Computed values

Calculations on a Ca-for-Ga substitution in α-gallium mononitride (charge +1, spin 1, about Cs symmetry, nucleus: Ga with 4 N at 1.92 to 1.96 Å, 1.96 Å from the atom with the most spin, mean of 4 alike) with PBEsol on HSE06 geometries (remark: the isotropic part lacks core polarization) yield a ⁶⁹Ga isotropic hyperfine coupling of -28.7 MHz and an axial hyperfine coupling constant b of ⁶⁹Ga (with A∥ = a + 2b) of 1.11 MHz.